Computed values

* cobalt interfacial diffusion at the coincidence-lattice interface of Rh(111) against Si$_3$N$_4$(0001) in its β phase, matched at 25:3 surface cells, rotated by 30°, Si3N4 strained by 2% and 2%: RPBE (remark: the same calculation in r2SCAN missed its lab check; an idealized interface) energy of Co in the substitutional position above its ground-state configuration there 0.00 eV, energy of the Co_Rh–V_Rh pair relative to the most stable Co state there 0.71 eV, energy of the Co interstitial/interstitialcy relative to the lowest-energy Co configuration there 0.88 eV